| crystal | space group | system | theory | remark | surface formation energy [J/m^2] | measured |
|---|---|---|---|---|---|---|
| (100) GeMoSi surface | I4mm, No. 107 | 8.1 Å thick layer | SevenNet-0 (machine-learned potential) | - | 1.3 | - |
| (100) AuBi₄CuSn₄ surface | C2, No. 5 | 9.9 Å thick layer | PBE+D3(BJ) | doubtful: it includes the strain energy of another functional's geometry | 0.6 | - |
| TaNi3 | Pmmn | (100) surface, 6.3 Å film | EAM (force field) | - | 2.0 | - |
| (112̄0) CdHgSeTe surface | P3m1, No. 156 | 11.4 Å thick layer | PET-MAD-S 1.6 (machine-learned potential) | - | 0.2 | - |
| Rb2KScH6 | Fm-3m | (110) surface, 9.7 Å film | PET-MAD-S 1.6 (machine-learned potential) | - | 0.4 | - |
| Nb2Mo3 | I4/mmm | (110) surface, 9.0 Å film | rev-vdW-DF2 | doubtful: it includes the strain energy of another functional's geometry | 2.9 | - |
| FeNiB2 | Pmn21 | (010) surface, 5.1 Å film | PBEsol | doubtful | 2.8 | - |
| (010) MgO₃Zn₂ surface | Cmc2₁, No. 36 | 17.0 Å thick layer | SevenNet-l3i5 (machine-learned potential) | - | 0.9 | - |
| CoCuGe2 | Pmn21 | (100) surface, 7.0 Å film | r2SCAN | - | 1.5 | - |
| iron (Fe) | Fm3̄m, No. 225 | (001)-oriented surface, 9.1 Å thick layer | WC | doubtful: it includes the strain energy of another functional's geometry | 3.0 | Fe (δ, Im-3m): mean surface energy = 2.08 J/m² (at the melting point) |
| (101̄1) rhombohedral antimony surface | R3̄m, No. 166 | 14.4 Å thick layer | PBE | - | 0.3 | - |
| HfTiO4 | P2/c | (001) surface, 10.1 Å film | PBE | doubtful: it includes the strain energy of another functional's geometry | 1.0 | - |
| (010) AlAs₃Ga₂In₃P₃ surface | Cm, No. 8 | 12.2 Å thick layer | PBEsol | - | 0.5 | - |
| (100) AuCoPb₄ surface | I422, No. 97 | 10.3 Å thick layer | LDA | - | 0.5 | - |
| (001) orthorhombic platinum silicide surface | - | 5.9 Å thick layer | PBE | doubtful: it includes the strain energy of another functional's geometry | 1.6 | - |
| (112̄0) NaPSn surface | P6₃mc, No. 186 | 5.9 Å thick layer | PET-OMat-S (machine-learned potential) | - | 0.5 | - |